Calculated properties

Task: estimate the PBEsol result for Ta2MoGeSi5 (space group Cm).
Answer: volumetric mass density 8.661 g/cm3, average nearest-neighbor distance ⟨dNN⟩ 2.642 Å, a-axis lattice constant 8.715 Å, b-axis length 3.253 Å, c-axis lattice parameter 9.779 Å and conventional unit cell angle β 111.9 degrees